Simulation summary

DFT (r2SCAN) run on Mg₂Zn₄Ga₅ [Immm, no. 71] finished: magnitude of the Zn quadrupole coupling constant = 5.71 MHz, max. NQR freq. (Zn) = 1.60 MHz
DFT (r2SCAN) run on CaIrInSn [Cmc21] finished: ħω_p (intraband, unscreened) = 4.49 eV, lowest of the three principal unscreened plasma energies = 3.28 eV, lowest bulk plasmon energy = 13.32 eV, Q_LSP (−ε′/ε″) at 633 nm = 0.01, solar energy absorption of an opaque layer = 45 %, visible transmittance T_vis at a film thickness of 10 nm = 34 %